Computed values

In4PAsSb2 (R3m), neutral In-on-Sb antisite (site 1 of 2), 32-atom cell, from the pure elements; DFT (PBEsol); ΔE_f 0.96 eV
In4P3Sb (P3m1), neutral Sb-on-In antisite (site 3 of 4), 32-atom supercell, elemental reference states; PBE+D3 (remark: doubtful: it includes the strain energy of another functional's geometry); ΔE_f 1.50 eV
GeSi3O8 (C2/m), neutral Si vacancy (site 1 of 2), 36-atom supercell, elemental reference states; DFT (PBE) (remark: doubtful: it includes the strain energy of another functional's geometry); ΔE_f 13.79 eV
anti-CdI2-type Ag2F, neutral Ag interstitial, Ag-rich limit, 27-atom supercell; PET-OMat-S (machine-learned potential); ΔE_f 2.30 eV
CdCu3S4 (P3m1), neutral Cu vacancy (site 2 of 3), 32-atom supercell, elemental reference states; DFT-LDA; ΔE_f 2.10 eV
Sn4Se5S3 (Cm), neutral Se vacancy (site 1 of 3), 24-atom supercell, elemental reference states; r2SCAN meta-GGA; ΔE_f 1.35 eV
AuCuSb (Pmm2), neutral Au-on-Cu antisite (12-fold site), 24-atom supercell, elemental reference states; r2SCAN meta-GGA (remark: doubtful: it includes the strain energy of another functional's geometry); ΔE_f 0.09 eV
InGa4Al3Sb6As2 (Pm), neutral Sb vacancy (site 4 of 6), 32-atom cell, from the pure elements; DFT-LDA (remark: doubtful: it includes the strain energy of another functional's geometry); ΔE_f 3.11 eV
Ti4Nb3Al9 (P4/mmm), neutral Ti-on-Nb antisite (site 1 of 2), 32-atom supercell, elemental reference states; LAK (remark: doubtful: it includes the strain energy of another functional's geometry); ΔE_f -0.21 eV
IrRh2Al3 (Cmmm), neutral interstitial C, 24-atom supercell, elemental reference states; MACE-MPA-0 (machine-learned potential); ΔE_f 4.06 eV
pyrite CuS2, neutral S vacancy, S-rich limit, 24-atom supercell; DFT (PBEsol); ΔE_f 1.58 eV
Ti2AlN (Cmcm), neutral N vacancy, biaxial ε_∥ = -0.5%, (10-10) plane in the ordered lattice's basis, cell size 32 atoms, μ_i at pure-element values; DFT (PBEsol); ΔE_f 4.98 eV
CaZrNb2O8 (C2), neutral O vacancy (site 1 of 4), 24-atom supercell, elemental reference states; DFT (PBE); ΔE_f 5.39 eV
SrMg2FeH8 (P-3m1), neutral interstitial Li, 36-atom supercell, elemental reference states; MACE-MPA-0 (machine-learned potential); ΔE_f 0.27 eV
Fe3Co2Al (P4/mmm), neutral interstitial C, 24-atom supercell, elemental reference states; r²SCAN+rVV10 (remark: doubtful: it includes the strain energy of another functional's geometry); ΔE_f 1.75 eV
ZnO (Imm2), neutral O interstitial, -4.5% biaxial (110) strain, 32-atom supercell, O-rich conditions; MACE-MPA-0 (machine-learned potential); ΔE_f 2.00 eV
ω-WB2, neutral W vacancy, B-rich limit, 48-atom supercell; SevenNet-0 (machine-learned potential); ΔE_f 1.14 eV
TiNb2TaC4 (P2/m), neutral Nb-on-Ti antisite, 32-atom cell, from the pure elements; MACE-MPA-0 (machine-learned potential); ΔE_f 0.86 eV
MoSiC2 (P3m1), neutral C interstitial, 32-atom supercell, elemental reference states; rev-vdW-DF2 (remark: doubtful: it includes the strain energy of another functional's geometry); ΔE_f 1.95 eV
Ni4Mn3Al (Im-3m), neutral Mn-on-Ni antisite, 32-atom supercell, elemental reference states; MACE-MPA-0 (machine-learned potential); ΔE_f 0.76 eV
Sn3Ge2 (Cm), neutral Sn vacancy (site 2 of 6), 30-atom cell, Ge-rich; DFT (PBEsol); ΔE_f 1.07 eV
θ-Al2O3, neutral O vacancy (site 2 of 3), Al-rich limit, 30-atom supercell; PET-OMat-S (machine-learned potential); ΔE_f 1.15 eV
InN (F-43m), neutral Cu interstitial, 32-atom cell, N-rich; revTPSS (remark: doubtful: it includes the strain energy of another functional's geometry); ΔE_f 2.29 eV
CeIr2Si2 (P4/nmm), neutral Si vacancy (5-fold site), 30-atom cell, from the pure elements; r2SCAN meta-GGA (remark: doubtful: it includes the strain energy of another functional's geometry); ΔE_f 3.91 eV
MnTiO3 (R3c), neutral Mn vacancy, 40-atom cell, from the pure elements; r2SCAN meta-GGA (remark: doubtful: it includes the strain energy of another functional's geometry); ΔE_f 3.15 eV
GeSiO4 (P2/c), neutral Si vacancy, 24-atom cell, from the pure elements; DFT (PBE); ΔE_f 13.40 eV
W2SSe3 (P3m1), neutral Se vacancy (site 2 of 3), 24-atom cell, from the pure elements; MACE-MPA-0+D3(BJ) (machine-learned potential); ΔE_f 2.81 eV
β-Si3N4, neutral N vacancy (site 2 of 2), Si-rich limit, 28-atom supercell; SevenNet-l3i5 (machine-learned potential); ΔE_f 3.31 eV
Sn2S3Te (P3m1), neutral Te-on-Sn antisite (next to 3 S and 3 Te), 24-atom supercell, elemental reference states; r²SCAN+D3(BJ); ΔE_f 1.16 eV
HfWC (P3m1), neutral C vacancy, 27-atom supercell, elemental reference states; DFT (PBEsol); ΔE_f 2.68 eV
W2MoS4Se2, neutral Se-on-W antisite (next to 4 S and 2 Se) in a sheet, 27-atom supercell, elemental reference states; DFT (PBEsol); ΔE_f 5.85 eV
Al2AsPO8 (I-4), neutral O vacancy (site 4 of 4), 24-atom supercell, elemental reference states; DFT (PBEsol); ΔE_f 3.12 eV